formula  space group  theory  critical temperature T$_c$ (Coulomb pseudopotential μ* = 0.10) [K]  critical temperature T$_c$ (Coulomb pseudopotential μ* = 0.16) [K]
Y3Ni6Al2  Im-3m  r2SCAN  0.00  0.00